Simulation summary

With r²SCAN+rVV10, we obtain for triclinic O7 P1 Tm1 W1 (P-1) (remark: 4f moments left out) a net magnetic moment μ of 0.0 μB/atom. Calculations on monoclinic lutetium nickel oxide (LuNiO₂) (P2₁/m) with r²SCANh (remark: the magnetic order is undecided) yield a net magnetic moment μ of 0.2 μB/atom. With r²SCAN+U, we obtain for monoclinic calcium iron scandium oxide (CaFeScO₄) (P2₁/c) a net magnetic moment μ of 0.0 μB/atom. With r2SCAN meta-GGA, we obtain for tetragonal tantalum rhodium antimonide (TaRh₆Sb) (I4/mmm) a net magnetic moment μ of 0.0 μB/atom. Calculations on orthorhombic Fe1 Ga2 Rh3 Ti1 Zn1 (Pmm2) with r2SCAN meta-GGA yield a net magnetic moment μ of 0.0 μB/atom. With r²SCAN+rVV10, we obtain for orthorhombic Ba1 N8 Si6 (Imm2) a net magnetic moment μ of 0.0 μB/atom. Calculations on monoclinic silver hafnium iridium oxide (Ag₂HfIrO₅) (P2₁/c) with r2SCAN meta-GGA (remark: the magnetic order is undecided) yield a net magnetic moment μ of 0.2 μB/atom. Calculations on Zn2BeO3 (C2/c) with r2SCAN meta-GGA yield a net magnetic moment μ of 0.0 μB/atom. With r²SCAN+U, we obtain for CuAl2O4 (I41/amd) a net magnetic moment μ of 0.0 μB/atom. With r2SCAN meta-GGA, we obtain for rhombohedral nickel beryllium silicide (Ni₃BeSi₄) (R-3m) a net magnetic moment μ of 0.0 μB/atom. With r²SCAN+rVV10, we obtain for cubic magnesium cobalt antimonide (MgCoSb₆) (Pn-3) a net magnetic moment μ of 0.0 μB/atom. Calculations on TiFeAl (Cmcm) with r2SCAN meta-GGA yield a net magnetic moment μ of 0.4 μB/atom. With r²SCAN+rVV10, we obtain for BiGa2O5 (P-1) a net magnetic moment μ of 0.0 μB/atom. Calculations on monoclinic platinum titanium telluride (PtTi₂Te₄) (P2/m) with r²SCAN+rVV10 (remark: the magnetic order is undecided) yield a net magnetic moment μ of 0.0 μB/atom. With r²SCAN+rVV10, we obtain for monoclinic magnesium zinc beryllium sulfide (MgZnBeS₃) (Cm) a net magnetic moment μ of 0.0 μB/atom. With r2SCAN meta-GGA, we obtain for V11Mn8Al5 (C2/m) a net magnetic moment μ of 0.6 μB/atom. With r2SCAN meta-GGA, we obtain for trigonal zirconium osmium boride (ZrOs₈B) (P-31m) a net magnetic moment μ of 0.0 μB/atom. With r2SCAN meta-GGA, we obtain for orthorhombic iron beryllium silicide (FeBeSi) (Pnma) a net magnetic moment μ of 0.0 μB/atom. With r²SCAN+U, we obtain for monoclinic Cr2 O10 Si1 Ti3 (C2) a net magnetic moment μ of 0.0 μB/atom. Calculations on tetragonal Cr-Co-Ga compound Cr₅CoGa₃ (I4mm) with DFT (PBEsol) (remark: the magnetic order is undecided) yield a net magnetic moment μ of 0.0 μB/atom. With r²SCAN+rVV10, we obtain for monoclinic Cr1 I1 Te1 (P2₁/m) a net magnetic moment μ of 0.0 μB/atom. Calculations on hexagonal K1 La1 O6 Re1 Tc1 (P-6m2) with HSE06 hybrid DFT yield a net magnetic moment μ of 0.0 μB/atom. Calculations on tetragonal magnesium silicide (Mg₄Si) (P4/mmm) with r2SCAN meta-GGA yield a net magnetic moment μ of 0.0 μB/atom. Calculations on cubic niobium cobalt antimonide (Nb₆Co₉Sb₈) (F-43m) with r2SCAN meta-GGA yield a net magnetic moment μ of 0.0 μB/atom. With r2SCAN meta-GGA, we obtain for tetragonal Zr-Cr-Ag compound Zr₂CrAg (P4mm) (remark: the magnetic order is undecided) a net magnetic moment μ of 0.1 μB/atom. Calculations on La3CuO5 (Pnma) with r2SCAN meta-GGA yield a net magnetic moment μ of 0.0 μB/atom. With r2SCAN meta-GGA, we obtain for chalcopyrite BeCN₂ a net magnetic moment μ of 0.0 μB/atom. Calculations on monoclinic Bi1 Ga5 Ge2 (P2₁) with r2SCAN meta-GGA yield a net magnetic moment μ of 0.0 μB/atom. Calculations on triclinic ruthenium iridium tantalum selenide (RuIrTaSe₆) (P1) with r²SCAN+rVV10 yield a net magnetic moment μ of 0.0 μB/atom. With r2SCAN meta-GGA, we obtain for YRuVO6 (C2) a net magnetic moment μ of 0.0 μB/atom. With r²SCAN+rVV10, we obtain for tetragonal barium magnesium zirconium telluride (BaMgZrTe₄) (I-4) a net magnetic moment μ of 0.0 μB/atom. With r2SCAN meta-GGA, we obtain for C40 chromium disilicide (P6₂22) a net magnetic moment μ of 0.0 μB/atom.